Calculated properties

Task: estimate the MACE-MPA-0 (machine-learned potential) result for the Lu(Y) defect in yttrium iron carbide (YFeC) [P42/mmc] (1 in 8).
Answer: substitutional energy -0.16 eV

Task: estimate the DFT-r2SCAN result for Sn2PbSi3C4Ge2 [P1].
Answer: volume per atom 16.9 Å3/atom

Task: estimate the DFT-r2SCAN result for the (10-10) face of Ba-Pt-In compound BaPt2In [P63/mmc] (12.0 Å film).
Answer: work function Φ 3.46 eV

Task: estimate the M06-SX result for the V(O)[0] defect (site 2 of 3) in lithium scandium ruthenium oxide (LiSc2RuO6) [P21/c] (40-atom cell) (remark: not the ground state).
Answer: theoretical largest spacing between adjacent energy levels near the Fermi level 1.609 eV, theoretical E_LUMO − E_HOMO 1.609 eV, net spin magnetisation per cell 10 μ_B and maximum local spin moment 2.248 μ_B

Q: What does DFT-r2SCAN give for a neutral O interstitial in Ti6IrGe2 [P-62m] (27-atom cell)?
A: The largest displacement of a host atom is 0.265 Å.

Task: estimate the DFT-r2SCAN result for the (001) face of bismuth indium selenide (BiInSe3) [Pnma] (13.5 Å film).
Answer: EA 4.21 eV

Q: What does HSEsol give for the Pb(Mg) defect (site 1 of 5) in Mg-In-Bi compound Mg12In3Bi [P4/mmm] (1 in 24)?
A: The DOS within ~0.4 eV of EF is 0.335 states/eV per atom.

Task: estimate the HSE06@PBE result for the (11-20) surface of MgPbSSe [P-6m2] (5.9 Å film).
Answer: theoretical direct gap Eg,dir 1.197 eV

Task: estimate the DFT-HSE06 result for Tl2SeSO4F2 [Pm].
Answer: mean nearest-neighbour (NN) distance of selenium for a coordination number of 2 1.641 Å and mean nearest-neighbour (NN) distance of sulfur for a coordination number of 2 1.464 Å

Q: What does DFT-r2SCAN give for the Pd(Pt) defect (site 3 of 3) in Co-Pt compound Co3Pt5 [P4/mmm] (20% Pd)?
A: The DOS within ~0.4 eV of EF is 0.781 states/eV per atom, the spin polarization ratio near the Fermi energy is -56.31 %, the net spin magnetisation per cell is 8.037 μ_B and the maximum local spin moment is 2.245 μ_B.

Task: estimate the DFT-PBEsol result for the Pt(i)[0] defect in Y-Pt-Ga compound Y4PtGa3 [P1] (32-atom cell, from the pure elements).
Answer: E_form 0.05 eV

Task: estimate the PBEsol+DMFT result for tantalum iron phosphide (TaFeP) [Pnma].
Answer: maximum PM-phase persistent d-shell moment 0.071 μ_B, maximum equal-time d-shell moment 1.660 μ_B and mass enhancement m*/m 1.208

Task: estimate the HSEsol result for KMnSbI6 [P312].
Answer: theoretical largest spacing between adjacent energy levels near the Fermi level 3.384 eV, theoretical E_LUMO − E_HOMO 3.384 eV and maximum local spin moment 4.509 μ_B

Task: estimate the SevenNet-0 (machine-learned potential) result for the P(i)[0] defect in Al2In2N3P [Pm] (32-atom cell, from the pure elements).
Answer: E_form 1.61 eV

Q: What does MS-B86bl give for the P(N) defect (site 1 of 3) in NaC4N3 [P-1] (1 in 18) (remark: doubtful: it includes the strain energy of another functional's geometry)?
A: The substitutional energy is 1.45 eV.

Task: estimate the DFT-PBEsol result for the (10-10) face of dysprosium silver silicide (DyAgSi) [P-62m] (6.0 Å film) (remark: doubtful: the average over energy may be far from the value at the Fermi level itself, and can even change the other way).
Answer: DOS within ~0.2 eV of EF 2.655 states/eV per atom

Q: What does DFT-r2SCAN give for Ag substituting for Ni in WCo2Ni [P4/mmm] (1 in 8)?
A: The unit-cell parameter a is 3.661 Å, the cell parameter along the c axis is 3.456 Å, the average bond length at the dopant site (12 nearest neighbors) is 2.607 Å and the relative change in mean atomic volume is 1.799 %.

Q: What does DFT-PBEsol give for the Mg-Cu-Zn compound Mg5Cu4Zn [P4/mmm] (remark: without LO-TO splitting)?
A: The highest optical phonon frequency at Γ is 282 cm⁻¹.

Q: What does DFT-r2SCAN give for the (001) face of potassium mercury sulfide (KHgS) [C2/m] (7.1 Å film)?
A: The ionization potential is 3.22 eV.

Q: What does HISS give for a (100) surface slab of Fe-Pd-Cu compound FePd2Cu (about 8 Å thick ({110} on the underlying tetragonal axes), with Ni for the outermost Cu)?
A: The theoretical band gap Eg is 0.00 eV.

Q: What does DFT-r2SCAN give for the (0001) surface of FeCuO3 [R-3] (9.1 Å film) (remark: not the ground state)?
A: The mean distance to the closest neighbouring atom is 1.858 Å, the slab thickness between the outermost nuclei is 7.521 Å and the minimum interatomic distance is 1.823 Å.

Task: estimate the r²SCAN+rVV10 result for Fe4La4Si5Ge3 [Cm].
Answer: theoretical band gap Eg 0.00 eV

Task: estimate the HSE06+D3(BJ) result for the V(Se)[0] defect (site 4 of 5) in Al2Ga6Se5S3 [P3m1] (48-atom cell, from the pure elements) (remark: doubtful: it includes the strain energy of another functional's geometry).
Answer: E_form 3.20 eV

Task: estimate the DFT-PBEsol result for the (100) surface of CsCdInP2 [C2/m] (13.7 Å film).
Answer: surface energy σ 0.28 J m⁻²